Simulation summary

crystal	case	method	remark	V(r = 0.8 Å) [eV]	V(r = 0.9 Å) [eV]	V(r = 1 Å) [eV]
an isolated pair of neutral Nb and Ir atoms	lowest electronic state found, relative to the separate atoms	scalar-relativistic ωB97M-V	not checked against measurements	651.5	385.3	229.8